Simulation summary

With r2SCAN ΔSCF on r2SCAN+rVV10 geometries, we obtain for an O atom (in O2; bonded to O, and to Pt of the surface) of reacted O3 (split into O2 (on Pt) and O (on Pt)) on clean Pt(111) surface (coverage 0.94 per nm²) (remark: not checked against measurements; other products may be lower) an O 1s XPS BE shift (ref. O bonded to O in O<sub>3</sub> gas, adsorbate-free surface WF added) of -5.40 eV, an initial-state part of the O 1s XPS chemical shift relative to oxygen bonded to one neighboring oxygen in O<sub>3</sub> vapor (work function of the surface before adsorption added) of -0.39 eV and a core-hole relaxation part of the work-function-corrected ΔE<sub>B</sub>(O 1s) w.r.t. O bound to a neighbouring O in gas-phase O<sub>3</sub> (adsorbate-free surface's φ added) of -5.01 eV.

With PBEsol on rescaled r2SCAN geometries, we obtain for I trapped at a vacancy of Al in TiAl<sub>3</sub> (No. 139) (the lowest of the inequivalent Al sites, I next to 4 Ti and 8 Al) (remark: not checked against measurements; the lowest interstitial has a host atom off its site, which may take a high barrier to reach; a lower, broken-up form of the interstitial isn't counted; includes the vacancy's move to another kind of site) a binding energy E<sub>b</sub> between the vacancy and the I interstitial (zero-point vibrations omitted, positive if binding is favourable) of 5.48 eV and an E<sub>b</sub>(I–vacancy) for interstitial I (positive = bound, incl. r²SCAN ZPE) of 5.48 eV.

Calculations on the S–vacancy complex (S<sub>O</sub>–V<sub>Si</sub>) in low quartz (SiO<sub>2</sub>) (in its lowest form at each charge) with DFT (r2SCAN) (remark: depends on the cell's size; not checked against measurements) yield an algebraically smallest eigenvalue of P<sub>ij</sub>, the elastic dipole tensor, in the 0 charge state (positive if the crystal expands) of -18.6 eV, an intermediate eigenvalue of the elastic dipole tensor in charge state 0 (positive for lattice expansion) of 2.3 eV and a largest principal value of the elastic dipole tensor in charge state 0 (positive for lattice expansion) of 5.9 eV.

Calculations on the reaction Rh(acac)(cod)* → Rh(CH3C(O)CHC(CH2)O)(cod)* + H* on Rh(111) precovered with 7.6 O per nm² (1.57 nm² cell, acac: acetylacetonate, cod: 1,5-cyclooctadiene) with harmonic transition-state theory on r2SCAN+rVV10//rev-vdW-DF2 (remark: the same calculation in rev-vdW-DF2 missed its lab check on clean surfaces' barriers; the layer rearranges into a higher form than its reference, and a lower one may exist; the layer has a lower arrangement that the search missed; the search may have missed a lower arrangement of the layer; the slab's lower magnetic state isn't used; may be too fast, as any rise to the separated fragments isn't counted) yield a 200 °C forward rate constant, log10(k/s⁻¹) of 7.2, a 300 °C forward rate constant, log10(k/s⁻¹) of 7.9 and a 400 °C forward rate constant, log10(k/s⁻¹) of 8.5.